{"formula": "GaAlSb2", "sg": "P-4m2", "case": "interstitial Ta, an ordered alloy", "xc": "HSE06", "distance from the Ta atom to its nearest neighbour, Ga (charge +2) [Å]": 2.75, "distance from the Ta atom to its nearest neighbour, Ga (charge +1) [Å]": 2.64, "distance from the Ta atom to its nearest neighbour, Ga (charge 0) [Å]": 2.61}